DFT results

compound & space group & case & theory & remark & DOS near E$_F$ (about ±0.2 eV) [states/eV per atom] \\
\hline
(001) Al$_{12}$Si surface & Im$\bar{3}$ & film 7.6 angstroms in thickness & r2SCAN meta-GGA & doubtful & 0.352 \\